First-principles data

When Sc2ZnIn5 (Amm2) is calculated with r2SCAN, the width of the hyperbolic frequency range is 0.00 eV and the average interband ε₂ between 800 and 2500 nm is 54. We ran r2SCAN on Y3CoAl3Sn2 (P-62m) and found that its nearest-neighbour Co–Al distance is 2.64 Å, its nearest-neighbour Y–Co distance is 2.77 Å and its nearest-neighbour Al–Sn distance is 2.92 Å.